Calculated properties

Ti3TeS2Se3, sheet by PET-OMat-S (machine-learned potential) (remark: doubtful: the cell and its end members may not have kept one structure) → mixing energy relative to isostructural TiSSe and TiTeSe sheets 6.886 meV atom⁻¹